Computed values

| Crystal | Symmetry | System | Theory | Remark | Result |
|---|---|---|---|---|---|
| 4H-carborundum | - | P-H pair (P_C–H_i), cubic-like C lattice site (k), N↑ − N↓ = 1 at charge +1 and 0 at charge 0 (moments in μB), local-minimum but not lowest-energy structure at charge +1 | HISS | one charge is never the lowest (negative U); such values missed their lab check | classical (Franck-Condon) emission energy for radiative electron capture at charge +1 2.16 eV; E_opt (vertical), electron photoionization to the conduction band from charge 0 3.63 eV; vertical emission energy for radiative capture of a hole by the defect in charge state 0 0.06 eV; vertical photoionisation energy for hole release from charge state +1 1.52 eV |
| monoclinic hafnium(IV) oxide | P2_1/c, No. 14 | In-Sn pair (InHf–SnHf), charge 0, spin 1/2, about C1 symmetry, nucleus: Hf with 7 O at 2.04 to 2.22 Å, 2.22 Å from the atom with the most spin | PBEsol on HSE06 geometries | a lower, rearranged state exists; the isotropic part lacks core polarization | A_iso(¹⁷⁷Hf) -11.3 MHz; ¹⁷⁷Hf anisotropic hyperfine parameter b (A∥ = a + 2b) -0.37 MHz |
| the reaction CH3OH* → CH3* + OH* on Ru(10-15) precovered with 8.9 O per nm² | - | 1.35 nm² cell | harmonic transition-state theory on RPBE//rev-vdW-DF2 | the search may have missed a lower arrangement of the layer | decadic logarithm of the forward rate coefficient in s⁻¹ at 200 °C -5.2; decadic logarithm of the forward rate coefficient in s⁻¹ at 300 °C -2.0; decadic logarithm of the forward rate coefficient in s⁻¹ at 400 °C 0.3; log10 of the probability of reaction per impinging gas molecule at 300 °C, provided the layer does not block it -16.2 |
| the first transition state in the aqueous cleavage of the Si-C bond of Si(OH)3-CH3 (a cluster model of a low-k organosilicate) by OH⁻ | - | 6 further explicit waters, etchant at 1 mol/L, associative path; at this point: Si-O forms and H transfer | ωB97M-V/SMD//B3LYP-D4 | - | Wiberg bond order (WBO) of the silicon–carbon bond to the leaving group 0.79; IAO charge on the central Si atom 1.79 e; charge of the departing C atom in the intrinsic atomic orbital basis -0.92 e; WBI of the forming Si–O bond 0.21 |
| the gas-phase silylation MoH2(EtCp)2 + SiH4 → MoH2(EtCp)(SiH3) + EtCpH | - | EtCpH: 1-ethylcyclopentadiene | ωB97X-D3(BJ) | an atom bridges the metal and another atom in the product | length of the newly formed Mo–Si bond in the first product 2.33 Å; Mo-Si Mayer BO (bond formed, product 1) 1.07; partial atomic charge (Hirshfeld) on Mo in product 1 0.31 e |
| CH3 adlayer on Al-terminated tetragonal D0₂₃ ZrAl3(110) | - | A = 1.47 nm² | r²SCAN+rVV10//rev-vdW-DF2 | not checked against measurements; the surface itself rearranges | average adsorption energy per adsorbate at a coverage of 6.8 nm⁻² (negative if bound) -1.90 eV; average adsorption energy per adsorbate at a coverage of 10.2 nm⁻² (negative if bound) -1.75 eV |
| hexagonal gallium mononitride | - | Be-Ge pair (BeGa–GeGa), charge-state-specific ground-state geometry | DD-r²SCAN | not checked against measurements | lowest principal value of the force dipole tensor at defect charge q = 0 (positive when it dilates the crystal) -11.1 eV; intermediate eigenvalue of the elastic dipole tensor in charge state 0 (positive for lattice expansion) -10.8 eV; P1 in the 0 charge state (elastic dipole principal values ordered P1 ≥ P2 ≥ P3, positive for dilatation of the crystal) -9.7 eV |
| magnesium monoxide | Fm-3m, No. 225 | substitutional Ti impurity at the Mg site (TiMg), charge +1, spin 1/2, about D4h symmetry, nucleus: Mg with 6 O at 2.08 to 2.13 Å, 3.0 Å from the atom with the most spin, mean of 4 alike | r²SCAN on HSE06 geometries | the isotropic part lacks core polarization | isotropic part of the ²⁵Mg hyperfine tensor -0.61 MHz; anisotropic ²⁵Mg hyperfine coupling constant b (A∥ = a + 2b) -0.15 MHz |
| fluorinated rutile TiO2(110) (5.2 terminal F/nm², 5.2 bridging F/nm²) | - | etch step *TiF + *O + HF(g) + H2O(g) → *TiF-F + *O-H + H2O(g) (HF splitting its H-F bond over TiF and O, with H2O as the proton's relay), cell area 1.15 nm² | ωB97M-V//r²SCAN+rVV10 | not checked against measurements; a better way to the gas may need less; a higher saddle may lie on the way; sensitive to the slab's thickness; the saddle covers only a later part of the step; the surface is metastable, as it has a lower form | Ea,overall (largest rise from any state to a later one, incl. desorption) 1.54 eV |
| pristine (100) face of ZrN | - | ordered monolayer of the amine C6H7N (R-NH2 → RNH2*, R = phenyl) | BEEF-vdW on rev-vdW-DF2 geometries | this kind of calculation missed its lab check | surface coverage that minimizes the energy per molecule (out of 3.18, 3.82 and 4.77) 3.18 molecules/nm² |
| w-aluminium nitride | - | Si-Zr pair (SiAl–ZrAl), charge 0, spin 1, about C1 symmetry, nucleus: Al with 4 N at 1.83 to 1.90 Å, 3.21 Å from the atom with the most spin | HSE | the isotropic part lacks core polarization | ²⁷Al isotropic hyperfine coupling constant 14.1 MHz; ²⁷Al dipolar hyperfine coupling b (A∥ = a_iso + 2b) 0.77 MHz |
| non-crystalline In-Ga oxide of metal composition In:Ga = 1:5 | - | Ga atom (bonded to 4 O; 3.91 Å from the defect) at an O vacancy (charge +2; the missing O was bonded to 1 In and 2 Ga; nearest metals Ga at 2.5 Å, In at 2.7 Å, In at 3.4 Å, Ga at 3.6 Å and Ga at 3.7 Å) | LAK on r²SCAN geometries | such values missed their lab check; a learned potential made the glass; includes a lasting rearrangement of the glass | ⁷¹Ga NMR quadrupolar coupling parameter C_Q 22.4 MHz |
| α-Al2O3 | R-3c | interstitial Ta, net spin 2 μB at charge -1 and 1 μB at charge -2, in a metastable form at charge -1 | r²SCAN + one-dimensional multiphonon theory with HSE06 coupling | one charge is never the lowest (negative U); such values missed their lab check badly, and real capture can be far faster | direct multiphonon electron capture cross-section at room temperature, charge state -1 5.2e-19 cm² |
| Si2N2O | Cmc21 | B on Si's site next to P on Si's site, charge -1, spin 1/2, about C1 symmetry, nucleus: N with 1 P at 1.73 Å and 2 Si at 1.73 to 1.74 Å, 1.73 Å from the atom with the most spin | r²SCAN on HSE06 geometries | this charge is never the stable one; in a test radical the isotropic part was over 25% off the all-electron value | a_iso(¹⁴N) 48.8 MHz; ¹⁴N anisotropic hyperfine constant b (A∥ = a + 2b) 2.74 MHz |
| Sb_2 on single-layer MoTe2 | - | lowest-energy geometry found, no chemical reaction with the support | HSE06+D3(BJ)//r²SCAN+rVV10 | the same calculation in r2SCAN+rVV10 missed its lab check | cluster binding energy per atom vs. separated adatoms on the surface (positive = bound) 1.12 eV; E_detach (one atom to an isolated adatom) 2.23 eV; Eb/n relative to isolated gas-phase atoms (positive = bound) 1.80 eV |
| β-ZrF4(100) with one additional formula unit of ZrF4 | - | reaction Zr(OiPr)3* + F* + iPrOH(g) → Zr(OiPr)4* + HF(g) at the added Zr atom (originally bonded to 6 F), cell area 1.54 nm² | ωB97M-V//r²SCAN+rVV10 | not checked against measurements; a state may be metastable | reaction energy for uptake of the ligand -0.02 eV |